Calculated properties

(1 0 1) BaFe2Si2 surface (space group #139), slab thickness = 7.6 Å; r²SCAN; near-Fermi-level density of states (DOS, window half-width ≈ 0.2 eV) 0.526 states/eV per atom; spin polarization near the Fermi level 36.07 %; maximum local spin moment 2.537 μ_B
CsRbLiDyBr6 (space group #47); r2SCANh; maximum local spin moment 4.855 μ_B
(0 1 0) MoPAs surface (space group #36), slab thickness = 11.5 Å; r²SCAN; WF 4.84 eV
ZrNiBi (space group F-43m), Pt substituting for Ni, 1 in 8; BEEF-vdW; substitution energy E_sub -0.54 eV
CaNi4Au8 (space group #12), Pt(Au) defect (14-fold site), 1 in every 16 substituted; r2SCAN+SOC; near-Fermi-level density of states (DOS, window half-width ≈ 0.4 eV) 0.780 states/eV per atom
SrPdRuGe2 (space group #119); PET-MAD-S 1.6 (machine-learned potential); elastic tensor component C44 56.37 GPa; Poisson's ratio (Voigt–Reuss–Hill average) 0.238; polycrystalline longitudinal sound velocity 4.299 km s⁻¹; aggregate shear-wave velocity VS 2.521 km s⁻¹; Debye temperature derived from elastic moduli 309.5 K
SnZrO3 (space group #148), freestanding sheet, 3-layer; rVV10; cleavage energy Ecl 0.33 J/m^2
Sn5Ge3Si6 (space group #1), Sn(Si)⁰ defect (next to 2 Ge, 1 Si and 1 Sn), 28-atom simulation cell, with respect to the elemental phases; r²SCAN; formation enthalpy -0.01 eV
RhCo4 (space group #166); optB88-vdW; near-Fermi-level density of states (DOS, window half-width ≈ 0.2 eV) 1.335 states/eV per atom; spin polarization near the Fermi level -42.84 %; maximum local spin moment 1.700 μ_B
Sr4Si3GeF4 (space group #6); PBEsol; volume 19.9 Å3/atom
In3GaSb4 (space group #115), v(In)⁰ defect (site 1 of 2), 32-atom simulation cell, with respect to the elemental phases; optB86b-vdW (remark: doubtful: it includes the strain energy of another functional's geometry); formation enthalpy 1.61 eV
Ga2Al2PAs3 (space group #25); HSE06; calculated width of the largest electronic gap close to EF 1.972 eV; calculated energy separation between the highest filled and lowest empty states 1.972 eV
Ca3MgTi4O12 (space group #6); rSCAN (remark: doubtful: it includes the strain energy of another functional's geometry); enthalpy of mixing ΔH_mix from the Pnma end members CaTiO3 and MgTiO3 18.41 meV/atom
CdHg3ZnSe5 (space group Imm2), neutral Hg vacancy (site 1 of 3), 30-atom cell, from the pure elements; HSE06 (remark: doubtful: it includes the strain energy of another functional's geometry); formation enthalpy 3.09 eV
La2Ir4AsP3 (space group #115), Pb(As) defect, 1 in every 4 substituted; r2SCAN+SOC (remark: doubtful: it includes the strain energy of another functional's geometry); substitution energy E_sub 2.97 eV
gamma-tellurium dioxide, Ti(Te) defect, 1 in every 8 substituted; PBEsol (remark: doubtful: it relaxed to a cell whose proportions differ from the given one's by over 8%); substitution energy E_sub -5.18 eV